DFT results

| Crystal | Symmetry | Functional | Bulk modulus [GPa] |
|---|---|---|---|
| Ca2AuSi3 | Fmmm | r²SCAN | 76 |
| wurtzite-kesterite SnZnAg2S4 | - | r2SCAN+rVV10 | 64 |
| Ti2Hf4C2N3 | C2/m, No. 12 | PBEsol | 228 |
| Zr21Si6C6N22 | P-3m1, No. 164 | r²SCAN | 253 |
| V3Al3O8 | R-3m, No. 166 | r²SCAN | 218 |
| ScYTl2Te4 | R-3m, No. 166 | r2SCAN+rVV10 | 38 |
| Fe4CaB4 | P42/n, No. 86 | r²SCAN | 157 |
| Na2Si6O13 | P21/c, No. 14 | r²SCAN | 47 |
| Pt3Rh6Se16 | P2/m | r2SCAN+rVV10 | 72 |
| Pt4Si3As | P21 | PBEsol | 155 |
| Ga2Ti6O | Fm-3m, No. 225 | r²SCAN | 146 |
| BiCs3O3 | P213, No. 198 | r²SCAN | 17 |
| ErOF | P21/c | r²SCAN | 142 |
| Ga33O47 | Pm, No. 6 | r²SCAN | 156 |
| ZnMnRbAs2 | I-4m2, No. 119 | r²SCAN | 31 |
| CsLiGa2Te2Se2 | P2 | r2SCAN+rVV10 | 19 |
| TaTiSc4C5 | C2, No. 5 | r²SCAN | 157 |
| ZnAu5 | R32, No. 155 | r²SCAN | 148 |
| Sc3HfCu8 | P4/mmm | r²SCAN | 121 |
| PbTiSnO6 | Pca21 | r2SCAN+rVV10 | 182 |
| In5AgTe4Se4 | P-42m, No. 111 | r2SCAN+rVV10 | 31 |
| Ba8B12S7 | P4/mmm, No. 123 | r2SCAN+rVV10 | 67 |
| Hg2Zr3N2 | R-3m, No. 166 | r²SCAN | 139 |
| Bi2Sb2Te3 | R-3m, No. 166 | r2SCAN+D4 | 31 |